clean (0001) facet of Ru, reaction Ta(NMe2)5 → C10H29N5Ta* + H* (by C-H scission; Ta(NMe2)5 = pentakis(dimethylamido)tantalum) at a full inhibitor layer of acetylacetone (enol) (bound by Hacac → C5H7O2* + ½ H2; 2.5 per nm²), less one molecule per cell,, 1.57 nm² cell by rev-vdW-DF2//r2SCAN+rVV10 (remark: not checked against measurements; a product has no bond to the surface, and might desorb) -> reaction energy with the products still adsorbed, referenced to the separated reactants -0.54 eV
methylated a-SiO2 slab modeling SiOCH, bearing 2.8 Si-CH3 groups and 1.4 OH groups per nm², reaction O-H* + Si3H8 → O-SiH2(SiH3)* + SiH4, 1.45 nm² cell by r2SCAN+rVV10 (remark: not checked against measurements; one patch of a glass that a learned potential made; the slab may have a lower form) -> reaction energy with the products still adsorbed, referenced to the separated reactants -1.22 eV, reaction energy to the fully separated products, referenced to the separated reactants -1.08 eV, E_des of the gaseous product 0.14 eV
amorphous HfO2 with 6.7 OH per nm², reaction O-H* + Hf(OtBu)4 → O-Hf(OtBu)3* + tBuOH (Hf(OtBu)4 = tetrakis(tert-butoxo)hafnium) at a full inhibitor layer of butanethiol (bound by BuSH + OH* → C4H9S* + H2O; 3.3 per nm²), less one molecule per cell,, 1.19 nm² cell by r2SCAN+rVV10 (remark: not checked against measurements; one patch of a glass that a learned potential made; the separated products may be too high) -> reaction energy to the fully separated products, referenced to the separated reactants -0.67 eV
the reaction CH3CCH* → CH3C* + CH* on Al/Rh-terminated RhAl(110) by r2SCAN+rVV10//rev-vdW-DF2 (remark: not checked against measurements) -> ΔEr (each adsorbed species calculated separately) 1.49 eV
Au(111) with 5.2 Cl per nm² on its terrace, etch step *AuCl2 + *Cl → AuCl3(g) (the Au is an adatom, and takes Cl from the terrace), 1.16 nm² cell by r2SCAN+rVV10 (remark: not checked against measurements) -> ΔE to the separated products 3.59 eV, surface reaction energy before product desorption 0.73 eV, desorption energy of the volatile product 2.86 eV
Ir(acac)2* → Ir(CH3C(O)CC(CH3)O)(acac)* + H* on Ir(111), acac: acetylacetonate by optB88-vdW//rev-vdW-DF2 (remark: this method puts whole depositions too far uphill) -> ΔEr (each adsorbed species calculated separately) -0.54 eV
surface step CH3OH* + O* → CH3O* + OH* on the (111) face of molybdenum by r2SCAN+rVV10//rev-vdW-DF2 (remark: not checked against measurements) -> ΔEr (each adsorbed species calculated separately) -0.61 eV
fluorinated m-ZrO2(-111) with 18.0 F/nm², ligand transfer F* + HBr → Br* + HF, which hands Br to a top Zr atom (originally bonded to 5 F and 3 O), 1.33 nm² cell by HSE06-D3(BJ)//r2SCAN+rVV10 (remark: not checked against measurements; the ligand ends on another atom; the starting site has a lower form; the surface is metastable, as it has a lower form) -> energy of the separated products relative to the separated reactants 0.13 eV
bare Si(100) surface with buckled (asymmetric) dimers ordered p(2×2), reaction MoO2Cl2 → MoO2Cl* + Cl* (dissociative adsorption), 1.18 nm² cell by RPBE//r2SCAN+rVV10 (remark: not checked against measurements) -> reaction energy from separated reactants to product -2.14 eV
H-terminated Si0.25Ge0.75(001)-(2×1), reaction H* + H* → H2(g) (recombinative desorption) at the two atoms of one dimer (Si-H and Si-H), 2.51 nm² cell by r2SCAN+rVV10 (remark: not checked against measurements; one random arrangement of the alloy) -> E_rxn to fully separated products 2.16 eV, ΔE_rxn (adsorbed products, before desorption) 2.12 eV, desorption energy of the gas-phase product 0.04 eV
a-Si3N4 with 4.3 NH2/nm² and 4.3 NH/nm², reaction N-H* + Ru(EtCp)2 → N-Ru(EtCp)* + EtCpH (Ru(EtCp)2 = bis(ethylcyclopentadienyl)ruthenium) at a full inhibitor layer of butylamine (bound by BuNH2 → C4H11N*; 1.7 per nm²), 1.16 nm² cell by ωB97M-V//r2SCAN+rVV10 (remark: not checked against measurements; its edge-sharing tetrahedra may be unusually reactive; one patch of a glass that a learned potential made; the slab has a lower form) -> reaction energy with the products still adsorbed, referenced to the separated reactants 1.22 eV, reaction energy to the fully separated products, referenced to the separated reactants 1.94 eV
bare W(110), reaction Hf(NEtMe)4 → C12H31HfN4* + H* (by C-H scission; Hf(NEtMe)4 = tetrakis(ethylmethylamido)hafnium) at a full inhibitor layer of aniline (bound by aniline → C6H6N* + ½ H2; 2.0 per nm²), 1.48 nm² cell by optB88-vdW//r2SCAN+rVV10 (remark: not checked against measurements) -> reaction energy with the products still adsorbed, referenced to the separated reactants -1.30 eV
dissociation of adsorbed AlH(CH3)Cl into adsorbed AlHCl and CH3 on the Al-terminated Al3Ti(110) surface by optB88-vdW//rev-vdW-DF2 (remark: this method puts whole depositions too far uphill) -> ΔEr (each adsorbed species calculated separately) 0.45 eV
Mo(NH)Cl4* → Mo(HCl)NCl3* on the Mo/N-terminated β-Mo2N(001) surface by optB88-vdW//rev-vdW-DF2 (remark: this method puts whole depositions too far uphill) -> ΔEr (each adsorbed species calculated separately) 1.57 eV
CH3N(CH)CH3(a) → CH3N(CH)CH2(a) + H(a) on the Cu(111) facet by RPBE//rev-vdW-DF2 (remark: not checked against measurements) -> ΔEr (each adsorbed species calculated separately) 0.69 eV
surface reaction Ni(CH3)Cl* + H* ⟶ NiCl* + CH4* on the Al/Ni-terminated NiAl(110) slab by optB88-vdW//rev-vdW-DF2 (remark: this method puts whole depositions too far uphill) -> ΔEr (each adsorbed species calculated separately) -0.33 eV